Computed values

We ran PBEsol on ordered Ta₀.₅Nb₀.₅O₂ (Pmmm) (uniaxial [010] strain of +2.4%) (remark: doubtful) and found that its energy relative to the unstrained cell is 9.234 meV/atom.